First-principles data

Pb3HfZr2O9 (P3m1), +1.5% equibiaxial strain in (0001) / SevenNet-l3i5 (machine-learned potential) / volume per atom: 15 Å³ per atom
Os (P63/mmc), +3% biaxial strain in the (11-20) plane / PBEsol / electronic DOS in a window of about ±0.2 eV centered on the Fermi energy: 0.644 states/eV per atom / Fermi velocity averaged over the Fermi surface: 7.497 10⁵ m/s / strain energy Es: 69.16 meV atom⁻¹ / average in-plane stress (tensile positive): 25.06 GPa